Within PET-OMat-S (machine-learned potential), Ga3Ir3NbTa2 [No. 38] (Amm2 ordering, 67% unlike pairs) is found to have an energy relative to the Amm2 order with 0% unlike pairs of 0.559 meV/atom.